DFT results

1. SrO-terminated tetragonal SrTiO3(001), hydroxylated with 3.3 two-Sr-bridging OH and 3.3 lattice OH per nm², with MoO2Cl2 adsorbed, molecular adsorbate, areal density 0.83 nm⁻²: r²SCAN+rVV10 (remark: the real surface's reconstruction is left out; the surface is metastable, as it has a lower form; at best metastable, as a reacted form is lower in r2SCAN+rVV10) adsorbate charge state from Bader charge analysis (net charge, electron gain negative) -0.55 e, adsorption-induced vacuum level shift 1.84 eV
2. (CH3)2NNH2 adsorbed on Ru(0001) precovered with 1.3 cod per nm², 1.59 nm² cell, cod: 1,5-cyclooctadiene: rev-vdW-DF2 sum of net atomic Bader charges over the adsorbate 0.10 e, Δφ on adsorption -0.60 eV, maximum harmonic vibrational wavenumber of the adsorbate 3324 cm⁻¹
3. MoF6 adsorbed on fluorinated rutile SnO2(110), with 4.7 terminal F and 4.7 bridging F per nm², coverage 0.78 per nm², intact: r²SCAN+rVV10 adsorbate charge state from Bader charge analysis (net charge, electron gain negative) 0.00 e, adsorption-induced vacuum level shift -0.17 eV
4. CH3CN on Si-terminated CoSi2(111) with 16.1 preadsorbed Si atoms per nm², cell cross-section 1.12 nm^2: rev-vdW-DF2 sum of net atomic Bader charges over the adsorbate -1.14 e, Δφ on adsorption -0.48 eV, maximum harmonic vibrational wavenumber of the adsorbate 3033 cm⁻¹
5. MoCl4 adsorbed on Si-terminated tetragonal MoSi2(112) precovered with 4.0 N(CH3)2 per nm², 1.24 nm² cell: rev-vdW-DF2 (remark: the surface itself rearranges; a bond is so stretched that an adsorbate may be little more than its pieces; the layer rearranges into a higher form than its reference, and a lower one may exist; an adsorbed state may be short-lived) sum of net atomic Bader charges over the adsorbate -1.46 e, Δφ on adsorption 0.54 eV, maximum harmonic vibrational wavenumber of the adsorbate 352 cm⁻¹
6. CHCHCCCHCHCCH/Rh(100): rev-vdW-DF2 sum of net atomic Bader charges over the adsorbate -0.88 e, work function change upon adsorption at one adsorbate per 1.16 nm² -0.75 eV, maximum harmonic vibrational wavenumber of the adsorbate 3060 cm⁻¹
7. atomic H adsorbed on Al-terminated γ-TiAl(110) precovered with 11.0 Cl per nm², cell cross-section 1.37 nm^2: rev-vdW-DF2 (remark: the surface itself rearranges; the layer rearranges into a lower form than its reference; the layer has a lower arrangement that the search missed; may include a further rebuilding of the surface; the layer is metastable) sum of net atomic Bader charges over the adsorbate -0.73 e, Δφ on adsorption 0.00 eV, maximum harmonic vibrational wavenumber of the adsorbate 1290 cm⁻¹
8. HNMe2 adsorbed on fluorinated bixbyite Y2O3(111), with 9.3 F per nm², molecular adsorbate, areal density 0.52 nm⁻²: r²SCAN+rVV10 (remark: one of several forms of this termination) adsorbate charge state from Bader charge analysis (net charge, electron gain negative) 0.07 e, adsorption-induced vacuum level shift -0.42 eV